First-principles data

compound; space group; theory; volume per atom [Å^3/atom]
ZnSiSb2; Pna21; vdW-DF2; 31.0